Compound & Space group & System & Method & Remark & Result & experiment \\
\hline
naumannite (silver selenide) & - & - & r2SCAN with spin-orbit coupling & - & band gap by r2SCAN with spin-orbit coupling 0.00 eV & - \\
trigonal Pt₃Bi₄Te₂ & P31m & - & r2SCAN+rVV10 & - & density 11.73 g/cm³; energy above competing phases 26 meV/atom; cohesive energy 4.00 eV/atom; states at Fermi level 0.38 per eV per atom & - \\
tetragonal CuAl₃Sb₂Se₂ & P4̄m2 & (001) face & DFT (r2SCAN) & - & ionization energy 5.49 eV & - \\
monoclinic La(CN₂)Cl & P2₁/m & - & r2SCANh & - & theoretical band gap 4.54 eV & - \\
tetragonal Sc₇Sn₃N₂ & I4/mmm & - & DFT (r2SCAN) & - & density 5.02 g/cm³; energy above competing phases 15 meV/atom; cohesive energy 5.18 eV/atom; states at Fermi level 0.52 per eV per atom & - \\
tetragonal Sc₄CdZn₃ & P4/mmm & - & DFT (r2SCAN) & - & magnetic moment 0.00 μB per atom & - \\
monoclinic As₄Se₅ & P2₁ & - & r2SCAN+rVV10 & - & volume 28.3 Å³ per atom & - \\
monoclinic Na₂MgSn₂S₆ & C2/m & - & r2SCAN+rVV10 & - & volume 21.8 Å³ per atom & - \\
monoclinic HfGe₂O₆ & C2/c & - & hybrid DFT (HSE06) & - & theoretical least direct gap 6.00 eV; theoretical band gap with spin-orbit coupling 5.97 eV & - \\
cubic BiIrS & P2₁3 & - & DFT (r2SCAN) & - & lattice thermal conductivity along a at 300 K by the Boltzmann equation in r2SCAN 16.03 W/(m K); lattice thermal conductivity along b at 300 K by the Boltzmann equation in r2SCAN 16.03 W/(m K); lattice thermal conductivity along c at 300 K by the Boltzmann equation in r2SCAN 16.03 W/(m K); free path beyond which half of the heat is carried at 300 K by the Boltzmann equation in r2SCAN 154.5 nm; mean lattice thermal conductivity with one isotope of each element at 300 K by the Boltzmann equation in r2SCAN 16.14 W/(m K); share of the heat-carrying phonons' scattering that is by four-phonon collisions at 300 K by the Boltzmann equation in r2SCAN 5.4 % & - \\
orthorhombic NaFeSnO₄ & Pmc2₁ & - & Boltzmann equation in r2SCAN+U & without scattering by spins & ratio of the lattice thermal conductivity in r2SCAN+U at 300 K in the best direction to that in the worst 2.65; lattice thermal conductivity in r2SCAN+U at 300 K in the worst direction 4.38 W/(m K); mean lattice thermal conductivity at 300 K by the Boltzmann equation in r2SCAN+U 6.82 W/(m K) & - \\
rhombohedral MnCo₂Al₄ & R3̄m & u: 0.1, j: 0.0, double counting: fixed, kelvin: 600, wavelength: 365 & r2SCAN+DMFT at 600 K with U = 0.1 eV, J = 0 eV and a fixed double counting & - & paramagnet's gap in DMFT's optics 0.0 eV; reflectance at 365 nm by DMFT 35 %; absorption coefficient at 365 nm by DMFT 61.9 per μm; weight of the conductivity under 0.5 eV by DMFT, as a share of the bands' 100 %; solar absorptance of a metal's flat surface by DMFT 45 %; daylight transmittance of a metal's 10 nm film by DMFT 36 % & - \\
monoclinic YCuTe₂ & P2/m & - & DFT (r2SCAN) & - & lattice thermal conductivity in its best direction at 300 K by the Boltzmann equation in r2SCAN 2.38 W/(m K); rise in the lattice thermal conductivity in r2SCAN at 300 K with one isotope of each element 0.38 % & - \\
Ti2Ir6B & Fm-3m & - & the Boltzmann equation for a metal (on r2SCAN's electron-phonon coupling, with PBEsol's spin-orbit correction) & - & mean free path of electrons at 300 K in r2SCAN, with any correction for spin-orbit coupling 7.9 nm; phonon-limited resistivity at 300 K 19.32 μΩ cm; resistivity at 300 K of a square wire 8 nm wide in r2SCAN, with any correction for spin-orbit coupling 36.5 μΩ cm; Drude lifetime of the electrons at 300 K in r2SCAN, with any correction for spin-orbit coupling 14.4 fs; ratio of the highest to the lowest resistivity by direction in r2SCAN, with any correction for spin-orbit coupling 1.00; phonon-limited resistivity at 300 K along the best direction in r2SCAN, with any correction for spin-orbit coupling 19.32 μΩ cm & - \\
monoclinic Sr₂PtIn₃ & Cm & - & DFT (r2SCAN) & - & density 7.21 g/cm³; energy above competing phases 40 meV/atom; cohesive energy 3.45 eV/atom; states at Fermi level 0.31 per eV per atom & - \\
chalcopyrite silver aluminium sulfide & I4̄2d & - & full matrix elements in PBEsol, on HSE06's bands & - & electron mobility from full matrix elements 310 cm²/(V s) & - \\
orthorhombic neodymium gallate & - & - & r2SCANh & without LO-TO splitting & highest zone-center phonon 712 cm⁻¹ & - \\
cubic HfOS (hafnium oxysulfide) & P2₁3 & - & DFT (r2SCAN) & - & lattice thermal conductivity along a at 300 K by the Boltzmann equation in r2SCAN 9.01 W/(m K); lattice thermal conductivity along b at 300 K by the Boltzmann equation in r2SCAN 9.01 W/(m K); lattice thermal conductivity along c at 300 K by the Boltzmann equation in r2SCAN 9.01 W/(m K); free path beyond which half of the heat is carried at 300 K by the Boltzmann equation in r2SCAN 56.2 nm; mean lattice thermal conductivity with one isotope of each element at 300 K by the Boltzmann equation in r2SCAN 9.09 W/(m K); share of the heat-carrying phonons' scattering that is by four-phonon collisions at 300 K by the Boltzmann equation in r2SCAN 2.4 % & - \\
spinel CdAl2S4 & Fd-3m & - & DFT (r2SCAN) & - & electronic permittivity by r2SCAN 5.74 & - \\
LiAg3O4 & P-1 & (110) surface & DFT (r2SCAN) & - & work function 4.26 eV & - \\
triclinic GaTiF₆ & P1̄ & - & r2SCAN+U & - & formation energy -3.30 eV per atom & - \\
orthorhombic Hf₂ZrN₄ & Pnma & - & hybrid DFT (HSE06) & - & frequency of the strongest infrared line in HSE06 291 cm⁻¹; strength of the strongest infrared line in HSE06 5703 km/mol per formula unit; strength per volume of all the infrared lines in HSE06 188.83 km/mol per Å³; share of the strongest infrared line in the strength of all, in HSE06 36 %; highest vibration at Γ, without the longitudinal shift, in HSE06 754 cm⁻¹ & - \\
beta-gallium(III) oxide & - & - & hybrid DFT (HSE06) & - & lattice thermal conductivity along a at 300 K by the Boltzmann equation in HSE06 12.57 W/(m K); lattice thermal conductivity along b at 300 K by the Boltzmann equation in HSE06 20.71 W/(m K); lattice thermal conductivity along c at 300 K by the Boltzmann equation in HSE06 15.55 W/(m K); free path beyond which half of the heat is carried at 300 K by the Boltzmann equation in HSE06 67.5 nm; mean lattice thermal conductivity with one isotope of each element at 300 K by the Boltzmann equation in HSE06 16.49 W/(m K); share of the heat-carrying phonons' scattering that is by four-phonon collisions at 300 K by the Boltzmann equation in HSE06 5.7 % & thermal conductivity = 21 W/(m K) (β) \\
Ba2MnSi2O7 & P-421m & - & r2SCAN+U & - & theoretical least direct gap 3.50 eV & - \\